- Fe2Ir2H (I4/mmm), double counting: fixed, kelvin: 600: PBEsol+DMFT at 600 K with a fixed double counting, paramagnetic paramagnet's gap by DMFT 0.0 eV, paramagnet's largest lasting local moment along one axis by DMFT 2.1 μB, largest instantaneous local moment along one axis by DMFT 2.52 μB
- Mn3Ni4Al (Im-3m), double counting: fixed, kelvin: 600: PBEsol+DMFT at 600 K with a fixed double counting, paramagnetic paramagnet's gap by DMFT 0.0 eV, paramagnet's largest lasting local moment along one axis by DMFT 3.6 μB, largest instantaneous local moment along one axis by DMFT 3.73 μB
- SrVHO2 (P4/mmm, tetragonal), double counting: following, kelvin: 600: PBEsol+DMFT at 600 K, paramagnetic paramagnet's gap by DMFT 0.0 eV, mass enhancement by DMFT 5.4, electronic heat capacity coefficient γ by DMFT, per formula unit 29.6 mJ/(mol K²), paramagnet's largest lasting local moment along one axis by DMFT 1.8 μB, largest instantaneous local moment along one axis by DMFT 2.19 μB
- lithium rhodate(IV) (Li2RhO3) (C2/m, monoclinic), double counting: following, kelvin: 600: PBEsol+DMFT at 600 K, paramagnetic paramagnet's gap by DMFT 0.0 eV, mass enhancement by DMFT 1.8, electronic heat capacity coefficient γ by DMFT, per formula unit 30.6 mJ/(mol K²), paramagnet's largest lasting local moment along one axis by DMFT 0.6 μB, largest instantaneous local moment along one axis by DMFT 1.40 μB
- cubic SrRhO3, double counting: following, kelvin: 600: PBEsol+DMFT at 600 K, paramagnetic paramagnet's gap by DMFT 0.0 eV, mass enhancement by DMFT 1.6, electronic heat capacity coefficient γ by DMFT, per formula unit 18.3 mJ/(mol K²), paramagnet's largest lasting local moment along one axis by DMFT 0.5 μB, largest instantaneous local moment along one axis by DMFT 1.37 μB
- NaMn2O4 (C2/m), double counting: following, kelvin: 600: PBEsol+DMFT at 600 K, paramagnetic paramagnet's gap by DMFT 1.6 eV, paramagnet's largest lasting local moment along one axis by DMFT 4.8 μB, largest instantaneous local moment along one axis by DMFT 4.79 μB
- CsCo2Bi2 (I4/mmm, tetragonal), double counting: fixed, kelvin: 600: PBEsol+DMFT at 600 K with a fixed double counting, paramagnetic paramagnet's gap by DMFT 0.0 eV, mass enhancement by DMFT 3.0, electronic heat capacity coefficient γ by DMFT, per formula unit 53.0 mJ/(mol K²), paramagnet's largest lasting local moment along one axis by DMFT 1.0 μB, largest instantaneous local moment along one axis by DMFT 1.66 μB
- LiV2S4 (Pnnm, orthorhombic), double counting: fixed, kelvin: 600: PBEsol+DMFT at 600 K with a fixed double counting, paramagnetic paramagnet's gap by DMFT 0.0 eV, mass enhancement by DMFT 1.5, electronic heat capacity coefficient γ by DMFT, per formula unit 13.0 mJ/(mol K²), paramagnet's largest lasting local moment along one axis by DMFT 0.4 μB, largest instantaneous local moment along one axis by DMFT 1.85 μB